Computed values

We ran DFT (r2SCAN) on neutral interstitial nitrogen in AgAu₅ (space group P4/mmm, #123) (24-atom host supercell) and found that its N(E) within ~0.4 eV of E_F is 0.309 states/eV per atom. When calcium incorporated on the barium sublattice in cubic barium zirconate (space group Pm-3m, #221) (on 1 of 7 sublattice sites) is calculated with DFT (r2SCAN), the calculated width of the largest electronic gap close to E_F is 3.768 eV and the calculated energy separation between the highest filled and lowest empty states is 3.768 eV. In the lab, undoped BaZrO3 (cubic perovskite, Pm-3m) shows a band gap of 5.3 eV. We ran HSE06+D3 on VNb₃O₁₀ (space group Pm, #6) and found that its volume per atom is 12.6 Å³/atom. We ran PET-OMat-S (machine-learned potential) on a neutral indium monovacancy (site 5 of 5) in GaIn₅P₅As (space group Pmm2, #25) (24-atom supercell, elemental reference states) and found that its E_f is 3.04 eV. We ran DFT (r2SCAN) on Ag substituting for Zn (site 2 of 2) in Mg4Zn3O7 (space group I4/mmm) (16.7% Ag) and found that its a-axis length is 2.991 Å, its unit-cell parameter c is 30.42 Å, its mean distance between the dopant and its 6 nearest neighbours is 2.222 Å and its change in average atomic volume is 2.487 %. We ran DFT (PBEsol) on calcium incorporated on the lanthanum sublattice in La₄Si₃ (space group I-43d, #220) (12.5% Ca doping) and found that its N(E) within ~0.4 eV of E_F is 0.740 states/eV per atom. When LaPd4Sn6 (space group I-42m) is calculated with hybrid DFT (HSE06), the calculated energy gap is 0.00 eV. When Ni₂ScLaSi₂ (space group P-3m1, #164) is calculated with DFT (r2SCAN), the ΔH_f is -0.84 eV atom⁻¹.